1. K3LuF6 (C2/m, monoclinic): r2SCAN electron density-of-states effective mass 0.58 m₀, CB effective density of states at 300 K 1.1e+19 cm⁻³, gap to the next-higher conduction band 2.53 eV, energy spacing of the two uppermost valence bands 0.00 eV
2. SrGaS3 (P-1, triclinic): r2SCAN electron density-of-states effective mass 1.5 m₀, CB effective density of states at 300 K 4.5e+19 cm⁻³, gap to the next-higher conduction band 0.07 eV, hole eff. mass 2.0 m₀, hole DOS effective mass 3.0 m₀, effective density of states at the valence band edge at 300 K 1.3e+20 cm⁻³
3. BaZrV2O8 (P-3m1, trigonal): r2SCAN electron density-of-states effective mass 2.3 m₀, CB effective density of states at 300 K 8.5e+19 cm⁻³, gap to the next-higher conduction band 0.00 eV, hole eff. mass 2.2 m₀, hole DOS effective mass 3.9 m₀, effective density of states at the valence band edge at 300 K 2e+20 cm⁻³
4. BaBi2US6 (R-3, rhombohedral): r²SCAN+rVV10 electron density-of-states effective mass 6.9 m₀, CB effective density of states at 300 K 4.6e+20 cm⁻³, energy of the next same-spin conduction band above the lowest conduction band 0.27 eV, absolute energy difference between the majority- and minority-spin conduction band edges 0.61 eV, hole eff. mass 3.5 m₀, hole DOS effective mass 5.3 m₀
5. Li4SrN2 (I4_1/amd, tetragonal): r2SCAN electron density-of-states effective mass 0.31 m₀, CB effective density of states at 300 K 4.2e+18 cm⁻³, gap to the next-higher conduction band 1.23 eV, hole eff. mass 4.6 m₀, hole DOS effective mass 7.2 m₀, effective density of states at the valence band edge at 300 K 4.9e+20 cm⁻³
6. Cs2HoYSe4 (P2/m, monoclinic): r²SCAN+rVV10 electron density-of-states effective mass 1.1 m₀, CB effective density of states at 300 K 2.9e+19 cm⁻³, gap to the next-higher conduction band 0.00 eV, hole eff. mass 0.74 m₀, hole DOS effective mass 1.5 m₀, effective density of states at the valence band edge at 300 K 4.4e+19 cm⁻³
7. KIn2UCl8 (P2/m): r²SCAN+rVV10 electron density-of-states effective mass 3.7 m₀, CB effective density of states at 300 K 1.8e+20 cm⁻³, energy of the next same-spin conduction band above the lowest conduction band 0.01 eV, absolute energy difference between the majority- and minority-spin conduction band edges 0.48 eV, hole eff. mass 5.9 m₀, hole DOS effective mass 8.3 m₀
8. Mg2Cr3VS8 (R-3m): r2SCAN electron density-of-states effective mass 1.7 m₀, CB effective density of states at 300 K 5.8e+19 cm⁻³, energy of the next same-spin conduction band above the lowest conduction band 1.14 eV, absolute energy difference between the majority- and minority-spin conduction band edges 0.67 eV, hole eff. mass 2.3 m₀, hole DOS effective mass 1.6 m₀
9. LiBa3IrO6 (C2/c, monoclinic): r2SCAN electron density-of-states effective mass 8.1 m₀, CB effective density of states at 300 K 5.8e+20 cm⁻³, energy of the next same-spin conduction band above the lowest conduction band 0.00 eV, hole eff. mass 26 m₀, hole DOS effective mass 15 m₀, effective density of states at the valence band edge at 300 K 1.4e+21 cm⁻³
10. Rb3Ag2PuCl9 (C2/m, monoclinic): r²SCAN+rVV10 electron density-of-states effective mass 9.4 m₀, CB effective density of states at 300 K 7.3e+20 cm⁻³, energy of the next same-spin conduction band above the lowest conduction band 0.22 eV, hole eff. mass 4.6 m₀, hole DOS effective mass 6.3 m₀, effective density of states at the valence band edge at 300 K 3.9e+20 cm⁻³
11. CaMgSe2 (R3m, rhombohedral): r2SCAN electron density-of-states effective mass 3.5 m₀, CB effective density of states at 300 K 1.7e+20 cm⁻³, gap to the next-higher conduction band 1.55 eV, hole eff. mass 0.53 m₀, hole DOS effective mass 1.5 m₀, effective density of states at the valence band edge at 300 K 4.7e+19 cm⁻³
12. KSrInAs2 (C2/m, monoclinic): r²SCAN+rVV10 electron density-of-states effective mass 0.14 m₀, CB effective density of states at 300 K 1.3e+18 cm⁻³, gap to the next-higher conduction band 0.47 eV, hole eff. mass 0.58 m₀, hole DOS effective mass 2.2 m₀, effective density of states at the valence band edge at 300 K 8e+19 cm⁻³
13. Sr3Co2RhO9 (C2): r²SCAN+U electron density-of-states effective mass 3.8 m₀, CB effective density of states at 300 K 1.9e+20 cm⁻³, energy of the next same-spin conduction band above the lowest conduction band 0.16 eV, hole eff. mass 5.8 m₀, hole DOS effective mass 5.5 m₀, effective density of states at the valence band edge at 300 K 3.3e+20 cm⁻³
14. C12H19NO3 (P1, triclinic): r²SCAN+rVV10 electron density-of-states effective mass 7.2 m₀, CB effective density of states at 300 K 4.8e+20 cm⁻³, gap to the next-higher conduction band 0.06 eV, hole eff. mass 35 m₀, hole DOS effective mass 13 m₀, effective density of states at the valence band edge at 300 K 1.1e+21 cm⁻³
15. LiAgNpCl6 (P-31c): r²SCAN+rVV10 electron density-of-states effective mass 22 m₀, CB effective density of states at 300 K 2.6e+21 cm⁻³, energy of the next same-spin conduction band above the lowest conduction band 0.00 eV, hole eff. mass 9.5 m₀, hole DOS effective mass 6.5 m₀, effective density of states at the valence band edge at 300 K 4.1e+20 cm⁻³
16. MgV3O8 (P2_1/c, monoclinic): r²SCAN+U electron density-of-states effective mass 4.2 m₀, CB effective density of states at 300 K 2.2e+20 cm⁻³, energy of the next same-spin conduction band above the lowest conduction band 0.00 eV, absolute energy difference between the majority- and minority-spin conduction band edges 0.06 eV, hole eff. mass 35 m₀, hole DOS effective mass 13 m₀